Simulation summary

r2SCAN on r2SCAN+rVV10 geometries run on α-cristobalite SiO2(101) with 4.9 single silanols per nm², surface O atom (bonded to Si, and to Si of the adsorbate; 0.3 Å below the adsorbate-free surface's top heavy atom) beside the adsorbed product of the step O-SiMe3* + SiH2Cl2 → O-SiH2Cl* + SiMe3Cl (earlier: SiMe3(NMe2) binds at O-H and loses NMe2 as HNMe2), coverage 0.61 per nm² (remark: the product may have lower forms) finished: ground-state QTAIM charge of O = -1.63 e, QTAIM charge of O in the presence of the core hole, including the hole's charge = -0.91 e